{"formula": "WP", "sg": "P-6m2", "case": "neutral W vacancy, 36-atom cell", "xc": "DFT (PBE)", "mean outward shift of the defect site's first shell of neighbours [Å]": -0.060, "largest shift of a host atom [Å]": 0.065}